Compound & Space group & Functional & Result \\
\hline
BaPt5Ge2 & Immm & r2SCAN meta-GGA & nearest-neighbour Pt–Ge distance 2.45 Å; nearest-neighbour Ba–Ge distance 3.27 Å \\
VFe2Ni5 & Fmm2 & r2SCAN meta-GGA & (ρλ)_max (worst transport axis) 16.6 ×10⁻¹⁶ Ω m²; charge-current spin polarization P$_j$ 18 % \\